Computed values

compound; symmetry; system; theory; remark; result
monoclinic hafnium dioxide; P21/c; carbon-on-oxygen substitution neighboring a strontium-on-hafnium substitution, charge -1, spin 1/2, on the O site with 3 Hf at a mean 2.08 Å, about C1 symmetry, nucleus: Sr with 6 O at 2.27 to 2.48 Å, part of the defect, 2.86 Å from the atom with the most spin; r2SCAN on HSE06 geometries; -; "CQ(⁸⁷Sr) 70.7 MHz; N↑ − N↓ in the atom's Voronoi cell 0.001 electrons"
IrSi; Pnma; Cd on Ir's site; RPBE on r2SCAN geometries; not checked against measurements; solution energy of Cd relative to bulk Cd and bulk Ir 1.80 eV
antiferrodistortive strontium titanium oxide; -; vanadium-on-titanium substitution, net spin moment: 0 μB for charge +1, 1 μB for charge 0; HSE; "depends on the cell's size; may include a distortion of the host itself"; "configuration-coordinate difference ΔQ between the q = +1 and q = 0 equilibrium geometries 2.31 amu^½ Å; maximum atomic displacement between charge states +1 and 0 0.16 Å"
amorphous In-Zn oxide (In:Zn = 5:1); -; "In atom (neighbours O at 2.08, 2.09, 2.13 and 2.17 Å; H at 2.24 Å; nearest metal Zn at 3.12 Å; 2.11 Å from the defect) at an O vacancy with one H 2.3 Å away (charge 0; as H on metal; the missing O was bonded to 3 In; the metals nearest to the vacant site are In at 1.9 Å, In at 2.1 Å, In at 2.2 Å, In at 2.9 Å and In at 3.3 Å)"; LAK on r2SCAN geometries; "not checked against measurements; a learned potential made the glass; it may ionize in a larger cell; the isotropic part lacks core polarization; this form is never the stable one in HSE06"; "isotropic hyperfine interaction with the indium-115 nucleus 1068 MHz; smallest-magnitude principal value of the ¹¹⁵In hyperfine tensor 1019 MHz; second-strongest principal hyperfine coupling to the indium-115 nucleus 1021 MHz; principal value of A(¹¹⁵In) with the largest magnitude 1163 MHz"
bare (0001)-oriented titanium surface; -; "C atom (in C5H7O; bonded to 3 H and C; one of 2 alike) of reacted acetylacetone (enol) (split into C5H7O (on Ti), O (on Ti) and H (on Ti)), areal coverage of 0.84 per square nanometer"; r2SCAN ΔSCF on r2SCAN+rVV10 geometries; "its lab check passed, but had no case like this; other products may be lower"; EB(C 1s) (EF = 0, calibrated to one experimental line) 284.81 eV
reaction [Ge(C2H4NO2)(OH)5]²⁻ + C2H5NO2 ⇌ [Ge(C2H4NO2)2(OH)4]²⁻ + H2O in aqueous solution; -; ligand, in any protonation state: glycinate; PBE0-D3(BJ)/SMD//B3LYP-D4 with no outer waters; not checked against measurements, and ωB97M-V/SMD's mean absolute error on binding constants is 9.3 log units; log Keq at 25 °C 2.3
amorphous indium-zinc oxide (2:1 In:Zn); -; "Zn atom (bonded to 5 O; 2.79 Å from the defect) at interstitial H (charge -1; as a hydroxyl; nearest metals In at 2.4 Å, In at 2.7 Å, In at 2.7 Å, In at 2.8 Å and Zn at 2.8 Å)"; LAK on r2SCAN geometries; "such values missed their lab check; a learned potential made the glass; the structure isn't a minimum in HSE06; it may ionize in a larger cell; metals trap two of the electrons, and in HSE06 such forms are almost never as stable as charge +1"; ⁶⁷Zn quadrupole coupling C_Q (eQV_zz/h) 12.8 MHz
monoclinic gallia; -; tellurium-on-oxygen substitution, q = +2, 3-fold coordinated O site, host O–Ga bond lengths 1.84–1.94 Å; r²SCAN; such values missed their lab check; "O 1s binding energy shift relative to defect-free bulk in the initial-state approximation (single atom 2.0 Å from the defect centre) 2.14 eV; O 1s binding energy shift relative to defect-free bulk in the initial-state approximation (single atom 2.8 Å from the defect centre) 0.64 eV; O 1s binding energy shift relative to defect-free bulk in the initial-state approximation (single atom 2.9 Å from the defect centre) 0.70 eV; O 1s binding energy shift relative to defect-free bulk in the initial-state approximation (single atom 3.0 Å from the defect centre) 0.60 eV; initial-state ΔBE(O 1s) w.r.t. perfect crystal (one atom at r = 3.1 Å from defect center, 3rd highest value of 3 site types at this r) 0.44 eV; initial-state O 1s core-level binding energy shift relative to the pristine crystal for an atom 3.1 Å from the defect center (2nd highest value among 3 inequivalent site types at that distance) 0.57 eV"
antipolar Pbca phase of Hf0.75Zr0.25O2 with Ca substituted on 3.12% of the cation sites and 1.56% of the O sites vacant for charge compensation; -; fully relaxed Hf23Zr8CaO63 supercell, one special quasi-random structure; r2SCAN+rVV10; -; "ECN of Ca 6.0; mean interatomic distance from Ca to its bonded neighbors 2.300 Å; ECN of Hf 6.8; mean interatomic distance from Hf to its bonded neighbors 2.130 Å; ECN of Zr 6.7; mean interatomic distance from Zr to its bonded neighbors 2.146 Å"
Zn0.67Mg0.33O, layered hexagonal, buckling suppressed by constraint, Si dopant on 4.17% and compensating V_cation on 4.17% of cation sites; -; fully relaxed Zn28Mg16Si2O48 supercell, one special quasi-random structure; r2SCAN+rVV10; not checked against measurements; "a-axis lattice constant 3.421 Å; c 4.313 Å"
wurtzite GaN; P63mc; Fe on Ga's site next to Li on Ga's site, charge 0, spin 5/2, about C1 symmetry, nucleus: Fe with 4 N at 1.85 to 1.95 Å, part of the defect and with the most spin; DD-PBE0 on HSE06 geometries; "transition-metal guests' couplings missed their lab check; the ground state is unsure; may be spin-contaminated; the orbital term is left out, and may be large"; "A_iso(⁵⁷Fe) -11.8 MHz; ⁵⁷Fe dipolar hyperfine parameter A_dip (A∥ = A_iso + 2A_dip) -1.32 MHz"
F-precovered Ir(211) (14.6 F per nm²) with adsorbed H2; -; surface cell area 1.09 nm²; rev-vdW-DF2; "this method missed its lab check on clean surfaces; an adsorbed state may be short-lived; it may split as it lands; the layer has a lower arrangement that the search missed"; ΔΔE_ads vs. clean surface (positive = weaker binding) 0.00 eV
amorphous Ta2O5 with 4.7 OH groups/nm²; -; "Cl atom (in AlCl2; bonded to Al; accepting an H bond from O) of the adsorbed product of the step O-H* + AlCl3 → O-AlCl2* + HCl, areal coverage of 0.79 per square nanometer"; HSE06 ΔSCF on r2SCAN+rVV10 geometries; "not checked against measurements; one small patch, and a learned potential made the glass; the surface is metastable, as it has a lower form; the product may have lower forms"; Cl 2p3/2 BE shift (reference: Cl attached to Al in AlCl3 vapor) -3.28 eV
amorphous gallium-zinc oxide (1:2 Ga:Zn); -; "O atom (bonded to 2 Ga and 1 Zn; 1.81 Å from the defect) at an O vacancy (charge +2; the missing O was bonded to 1 Ga and 2 Zn; nearest metals Ga at 1.9 Å, Zn at 2.6 Å, Zn at 3.0 Å, Ga at 3.0 Å and Zn at 3.6 Å)"; r²SCAN; "such values missed their lab check; a learned potential made the glass; the sign means little, as η is near 1"; "¹⁷O C_Q 4.89 MHz; quadrupolar asymmetry 0.98"
Ni(PF3)4 adsorbed on the CH3CH(CH2)CH3-precovered (1.8 nm⁻²), Al/Ni-terminated NiAl(110) surface; -; surface cell area 1.64 nm²; optB88-vdW//rev-vdW-DF2; the same calculation in rev-vdW-DF2 missed its lab check on clean surfaces; "adsorption energy, with more negative values meaning stronger binding -0.93 eV; ΔΔE_ads vs. clean surface (positive = weaker binding) -0.30 eV"
amorphous indium-gallium oxide (1:2 In:Ga); -; "Ga atom (bonded to 4 O; 3.77 Å from the defect) at interstitial H (charge -1; as H on metal; nearest metals Ga at 1.5 Å, Ga at 2.5 Å, Ga at 3.0 Å, Ga at 3.1 Å and Ga at 3.3 Å)"; r²SCAN; "such values missed their lab check; a learned potential made the glass; usually not the lowest form at this charge"; "⁷¹Ga QCC (C_Q) -27.5 MHz; quadrupolar asymmetry 0.43"
HCHO adsorbed on the (10-11) facet of Ni2Al3 with Al as the terminating layer; -; -; optB88-vdW//rev-vdW-DF2; the same calculation in rev-vdW-DF2 missed its lab check on binding energies; "ΔG of adsorption at 200 °C and a pressure of 10 Pa, harmonic adsorbate model -1.37 eV; ΔG of adsorption at 300 °C and a pressure of 10 Pa, harmonic adsorbate model -1.10 eV; ΔG of adsorption at 400 °C and a pressure of 10 Pa, harmonic adsorbate model -0.84 eV"
Al(CH3)2I* → Al(CH3)2* + I*, Al/Cu-terminated η2-CuAl(001), axes b < c < a; -; -; r2SCAN+rVV10//rev-vdW-DF2; the same calculation in rev-vdW-DF2 missed its lab check; "barrier height from the adsorbed reactant to the transition state 0.41 eV; apparent activation barrier, referenced to the gas-phase reactant -1.48 eV"
cubic dysprosium(III) oxide; -; arsenic-on-oxygen substitution; HSE; "a charge may not be stable; an unsure finite-size correction; the carriers may be the host's own; the host's gap may be too narrow; not checked against measurements; 4f levels left out"; "(7+/5+) transition level above the valence band 0.20 eV; (7+/5+) transition level below the conduction band 5.26 eV"
diamond cubic Si; Fd-3m; Ge on Si's site next to interstitial N, net spin 0 μB at charge +1 and 1 μB at charge 0; HSE; such values missed their lab check; photoluminescence linewidth at 0 K for recombination of a valence-band hole with the defect in charge state 0 0.13 eV
MgZnO2; Pmc21; tantalum interstitial, chemically ordered alloy; DD-RSH-CAM; this charge state isn't settled; "shortest Ta–O separation, defect charge +5 1.97 Å; shortest Ta–O separation, defect charge +1 1.92 Å"
(CH3)3CNH2* → CH3C(CH2)(CH3)NH2* + H* on ethylbenzene-precovered Ru(0001) (1.3 molecules/nm²); -; 1.59 nm² cell, PhEt: ethylbenzene; RPBE//rev-vdW-DF2; any barrier to entering the layer is left out; apparent activation barrier, referenced to the gas-phase reactant 1.10 eV
a shorted capacitor of wurtzite Al0.67Sc0.33N (0001) between V-ended VN(111) electrodes; -; 8 cation planes thick, ordered alloy with zigzag chains of the rarer cation, rock-salt VN strained to fit the film, abrupt single-domain model; PBEsol in Quantum ESPRESSO on r2SCAN+rVV10 geometries; "not checked against measurements; an electrode reconstructed"; out-of-plane electric field Ez inside the film (negative if antiparallel to P) 4.0 MV/cm
otherwise clean Si0.5Ge0.5(001)-2×1 with its in-plane lattice constant fixed to that of Si (strain −2.0%); -; "reaction SiCl3* → SiCl2* + Cl* (decomposition of an adsorbed fragment; the group's Cl moves to a surface Si atom that is two bonds from its site, and its Si atom bonds to a surface Ge atom that is two bonds from its site) at the two atoms of one dimer (Si-SiCl3 and Si-Cl), 2.36 nm² surface cell"; rev-vdW-DF2//r2SCAN+rVV10; "not checked against measurements; one random arrangement of the alloy"; reaction energy to the product, at the best site found -0.42 eV